First-principles data

[HSE06] orthorhombic thallium fluoride (TlF₃) [Pnma], (010) facet, 7.1 Å film: mean distance to the nearest neighbour = 2.176 Å, distance between the film's outermost nuclei = 5.947 Å, shortest distance between two atoms = 2.148 Å
[GW (G0W0 from r2SCAN)] monoclinic tantalum vanadium oxide (Ta₂VO₆) [C2/m]: calculated widest gap near the Fermi level = 2.479 eV, calculated gap between filled and empty levels = 2.479 eV
[WC] rhombohedral Ti₃Rh₄Au intermetallic [R3̄m] (remark: doubtful: it includes the strain energy of another functional's geometry): energy of formation = -0.72 eV/atom
[r2SCAN] tetragonal Sr₂Mn₃As₂O₂ [I4/mmm] (remark: doubtful): volume = 18.0 Å³/atom
[r2SCAN+D3(BJ)] VSnS4 [Pmn21]: volume = 20.7 Å³/atom
[r2SCAN] monoclinic ordered Ge₀.₆₂₅Si₀.₃₇₅ [Pm], neutral Si-on-Ge antisite defect (Si_Ge) (site 5 of 5), 32-atom cell: calculated widest gap near the Fermi level = 0.517 eV, calculated gap between filled and empty levels = 0.517 eV
[HSE06] monoclinic Y₃PtNi₈ intermetallic [Cm], neutral Y-on-Ni antisite defect (Y_Ni) (site 3 of 4), 36-atom cell: density of states within about 0.4 eV of the Fermi level = 0.490 states/eV per atom
[HSE06] monoclinic ordered Mg₁.₅Zn₀.₅AgF₅ [Cm]: density = 4.390 g/cm³, mean distance to the nearest neighbour = 2.047 Å, lattice constant a = 10.39 Å, lattice constant b = 3.908 Å, lattice constant c = 10.13 Å, β of the conventional cell = 90.32 °
[TASK] orthorhombic magnesium copper antimonide (MgCuSb) [Cmc2₁], Sn substituting for Sb (Sn_Sb), 1 in 8: density of states within about 0.4 eV of the Fermi level = 0.104 states/eV per atom
[PBEsol] (001) rock-salt NpSe surface, 11.4 Å film: net moment = 2.18 μB/atom
[r2SCAN] tetragonal La₉ScSn₂ intermetallic [P4/mmm], neutral La self-interstitial (Laᵢ), 24-atom cell, from the pure elements: defect formation energy = 1.23 eV
[HSE12s] CaAuBi [F-43m], (110) surface, 4.8 Å film (remark: doubtful: it includes the strain energy of another functional's geometry): surface energy = 0.64 J/m2